DFT results

- Ca₂AlO₃Cl (P4/nmm, #129): r2SCAN+rVV10 energy separation between the two highest valence bands 0.00 eV
- CsCuZrS₃ (Cmcm, #63): r2SCAN energy separation between the two highest valence bands 0.28 eV
- CaAl2Si2O8 (P21): r2SCAN energy separation between the two highest valence bands 0.00 eV
- Rb₂AuI₅ (I4mm, #107): r2SCAN+rVV10 energy separation between the two highest valence bands 0.19 eV
- Na₃BN₂ (P2₁/c, #14): r2SCAN energy separation between the two highest valence bands 0.00 eV
- Cs₂SnI₃Cl (Immm, #71): r2SCAN+rVV10 energy separation between the two highest valence bands 1.84 eV
- LaYO₂(CN₂) (P3m1, #156): r2SCAN energy separation between the two highest valence bands 0.00 eV
- BaBi₄Ti₄O₁₅ (barium bismuth titanate) (I4/mmm, #139): r2SCAN energy separation between the two highest valence bands 0.00 eV
- Cs₂CaTa₂O₇ (I4/mmm, #139): r2SCAN energy separation between the two highest valence bands 0.00 eV
- RbH₂PO₂ (rubidium hypophosphite) (Pnma, #62): r2SCAN energy separation between the two highest valence bands 0.00 eV
- RbTl₂InBr₄ (P2/m, #10): r2SCAN+rVV10 energy separation between the two highest valence bands 1.33 eV
- KAgCdS₂ (P2/c, #13): r2SCAN+rVV10 energy separation between the two highest valence bands 0.33 eV